Computed values

compound  space group  method  ΔH<sub>f</sub> [eV atom⁻¹]
BaPt<sub>3</sub>Zn<sub>2</sub>  P6/mmm  optB86b-vdW  -0.7
HgZn<sub>2</sub>Sb<sub>3</sub>  P2<sub>1</sub>/c  r²SCAN  0.0
YGeTe<sub>3</sub>  Cmc2<sub>1</sub>  r²SCAN+rVV10  -0.9
SnBi<sub>6</sub>Sb<sub>2</sub>Se  Imm2  r²SCAN+rVV10  -0.1
TlBaPbBiAsF5  P3m1  rev-vdW-DF2  -2.2
HgIBr  Cmc2<sub>1</sub>  r²SCAN+rVV10  -0.4
Nb<sub>2</sub>VO<sub>6</sub>  P4<sub>2</sub>/mnm  r²SCAN  -2.8
Pa<sub>2</sub>BeB<sub>10</sub>  P4/mmm  r²SCAN  -0.5